Computed values

Task: estimate the DFT (r2SCAN) result for MgSc$_{2}$Pd$_{3}$ intermetallic (P4/mmm, no. 123) (under uniaxial strain of +3.6% in the [110] direction).
Answer: V/N 17.4 Å³ per atom

Task: estimate the DFT (r2SCAN) result for the molybdenum ruthenium rhodium silicide Mo$_{2}$RuRh$_{3}$Si$_{2}$ (I4mm, no. 107) (under uniaxial strain of -2.4% in the [110] direction).
Answer: density of states N(E) averaged over approximately E$_{F}$ ± 0.2 eV 0.420 states/eV per atom, energy difference ΔE with respect to the unstrained lattice 11.84 meV atom⁻¹ and uniaxial stress (tension positive) -12.12 GPa